Simulation summary

Compound  Space group  System  Theory  Remark  Result  experiment
HfFe2Al  Immm  -  OFR2  -  net magnetic moment μ 0.23 μB/atom  -
ZnIn2TiO6  R3  -  r²SCAN  -  calculated widest band gap in the vicinity of the Fermi level 2.916 eV; calculated E_gap (HOMO-LUMO) 2.916 eV  -
CaPd4In2  -  slab model of the (100) surface, about 12 Å thick, orientation given in the ordered crystal's axes, with magnesium in place of the outermost calcium  HSEsol  -  electronic density of states near the Fermi level (within about 0.2 eV) 0.319 states/eV per atom  -
In2NAs  P1  neutral In vacancy (site 6 of 6), 24-atom cell  HSE06  doubtful: the moment doesn't fit the electron count, so bands are partly filled on this k-mesh  calculated E_gap (HOMO-LUMO) 0.000 eV; net spin magnetisation per cell 2.002 μ_B; highest spin moment of any atom 0.553 μ_B  -
Zr3Ti2Pt3  P6_3/mcm  -  r²SCAN  -  unit-cell parameter a 8.116 Å; cell length c 5.156 Å  -
α-Cu3V2O8  P-1  copper-site bismuth (Bi_Cu) (4-fold site), 1 out of 6  r²SCAN  -  unit-cell parameter a 5.529 Å; unit cell dimension b 5.394 Å; cell length c 6.412 Å; doped-site bond distance d_avg, averaged over the 4 nearest neighbours 2.316 Å; lattice volume change on a per-atom basis 7.266 %  -
IrRh4  I4/m  -  PBEsol  -  calculated VBM–CBM gap 0.00 eV  -
CaRh2B2  Fddd  -  LDA  doubtful: it includes the strain energy of another functional's geometry  E_f -0.61 eV per atom  -
Ta4AuSiC2  P-6m2  (11-20) surface, 7.9 Å film  SOGGA  -  calculated VBM–CBM gap 0.00 eV  -
BeP2  C2/c  -  PBEsol  -  calculated widest band gap in the vicinity of the Fermi level 0.706 eV; calculated E_gap (HOMO-LUMO) 0.706 eV  -
Mg4Sc5Au  P4/mmm  neutral missing gold atom (V_Au), 40-atom supercell, elemental reference states  optB88-vdW  doubtful: it includes the strain energy of another functional's geometry  defect formation energy 2.72 eV  -
TaNb3O10  P1  neutral tantalum on the niobium site (Ta_Nb) (site 3 of 3), 28-atom supercell, elemental reference states  PBEsol  doubtful: it relaxed to a cell whose proportions differ from the given one's by over 8%  defect formation energy -0.58 eV  -
GdCuAl4Ge2  C2/m  -  r²SCAN  -  volume 18.9 Å^3/atom  -
TiS  P-6m2  titanium-site molybdenum (Mo_Ti), 1 out of 18  SOGGA  doubtful: it includes the strain energy of another functional's geometry  energy of substitution 2.15 eV  -
AsP  P3m1  neutral oxygen at an interstitial site (O_i), 36-site supercell, μ_As at the As-rich limit  rVV10  -  defect formation energy -0.43 eV  -
(100)-oriented Co2Ge3O8 surface  C2/m  film 9.5 angstroms in thickness  PBEsol  -  work function Φ 4.79 eV  -
(110)-oriented Pb3Se2Te surface  P2/m  film 11.4 angstroms in thickness  HSEsol  -  calculated smallest direct gap 0.904 eV  -
(001)-oriented V3Ru surface  Cmcm  film 4.2 angstroms in thickness  vdW-DF3-opt1  -  work function Φ 4.70 eV  -
L12 VRh3  -  vanadium-site hafnium (Hf_V), 1 out of 8  PBEsol  -  electronic density of states near the Fermi level (within about 0.4 eV) 0.724 states/eV per atom  -
In3Ga4AsSb6  Cm  antimony-site germanium (Ge_Sb) (site 1 of 6), 1 out of 18  r²SCAN  -  energy of substitution 0.60 eV  -
Cr2Rh  Fd-3m  chromium-site nickel (Ni_Cr), 1 out of 16  r²SCAN  -  electronic density of states near the Fermi level (within about 0.4 eV) 0.861 states/eV per atom  -
PdNiIn2Bi  P3m1  neutral nickel self-interstitial (Ni_i), 30-atom supercell, elemental reference states  PBEsol  -  defect formation energy 0.52 eV  -
tialite (Al2TiO5)  -  titanium-site calcium (Ca_Ti), 1 out of 6  vdW-DF2  doubtful: it includes the strain energy of another functional's geometry  energy of substitution 4.94 eV  -
(100)-oriented SrV3O8 surface  C2/m  film 8.6 angstroms in thickness  PBEsol  -  surface energy 1.09 J m-2  -
Ir2Co  -  slab model of the (110) surface, thickness ≈ 9 Å, indexed as {100} in the underlying cubic cell, Ni substituted for the outermost Co  PBEsol  -  work function Φ 5.46 eV  -
Sr2Sc2CuAgTe6  Amm2  -  PET-OMAD-S (machine-learned potential)  -  incompressibility 41 GPa  -
La3NTe3  C2/m  nitrogen-site oxygen (O_N), 1 out of 4  r²SCAN  -  calculated widest band gap in the vicinity of the Fermi level 1.492 eV; calculated E_gap (HOMO-LUMO) 0.000 eV  -
CrOF3  P4_1  -  LDA  -  calculated E_gap (HOMO-LUMO) 0.904 eV  -
(100)-oriented Y3IrO surface  Cmcm  film 3.7 angstroms in thickness  PBEsol  -  work function Φ 2.90 eV  -
Mn6Rh5Pd  Cmmm  -  r²SCAN  without LO-TO splitting  ω_max(Γ) 269 1/cm  -
PrCu2Ge2  I4/mmm  -  PBEsol  -  electronic density of states near the Fermi level (within about 0.4 eV) 1.510 states/eV per atom; electron spin polarization in an energy window around E_F 81.00 %; highest spin moment of any atom 1.992 μ_B  ordered moment 2.53 μB (for Pr)
Ti4NbCN4  R3m  neutral missing niobium atom (V_Nb), calculated in a cell of 40 atoms  PBEsol  -  electronic density of states near the Fermi level (within about 0.4 eV) 0.345 states/eV per atom  -